Computed values

We ran an optimally tuned hybrid (PBE-based) on CaBe2P2 [#164] and found that its calculated excess of the least direct gap over the band gap, by the optimally tuned hybrid is 0.79 eV, its tuned share of exact exchange at short range is 25.1 % and its spread of the Wannier function that it's tuned on is 2.96 Å².

We ran DFT (r2SCAN) on YZnGaGe(0001) surface [#164] and found that its work function is 4.46 eV.

We ran DFT (r2SCAN) on TaMo5N9 [#8] and found that its energy above competing phases is 10 meV/atom and its states at Fermi level is 0.12 per eV per atom.

When NaAcOTe [#129] is calculated with hybrid DFT (HSE06), the calculated least direct gap is 3.25 eV and the calculated band gap with spin-orbit coupling is 2.84 eV.

When Cs2Ag2TiTe4 [#132] is calculated with r2SCAN+rVV10, the bulk modulus is 24 GPa.

We ran DFT (r2SCAN) on InVO2 [C2/m] and found that its shear modulus is 53 GPa and its Young's modulus is 139 GPa.

In the lab, Sb2O3 (phase not stated) shows a band gap of 4.2 eV. We ran HSE06+D3 on Sb2O3 [Pnma] and found that its calculated band gap is 3.85 eV.

We ran the study of doping limits (r2SCAN+rVV10, against HSE06's band edges) on Sr4Mg2Sb2S3 [#164] and found that its p-type doping limit above the valence-band top is -0.30 eV and its n-type doping limit below the conduction-band bottom is -0.19 eV.

When Ca24PtSn3O32(211) surface [#221] is calculated with DFT (r2SCAN) (remark: may be polar), the surface energy is 1.78 J/m2.

When ThCr2Si2-type ScCo2Si2 is calculated with DFT (r2SCAN), the spin polarisation of the current, negative for the minority spin is 0.00 %, the lowest plasma frequency of any direction is 3.54 eV, the highest plasma frequency of any direction is 5.12 eV, the resistivity times mean free path is 14.4 10⁻¹⁶ Ω m², the resistivity times mean free path, along the best axis is 10.4 10⁻¹⁶ Ω m² and the resistivity times mean free path, along the worst axis is 17.8 10⁻¹⁶ Ω m².

We ran DFT (r2SCAN) on AgCuSe(010) surface [#12] (remark: may be polar) and found that its surface energy is 0.34 J/m2.

When Rh15IrAs8 [#111] is calculated with DFT (r2SCAN), the volume is 15.4 Å³/atom.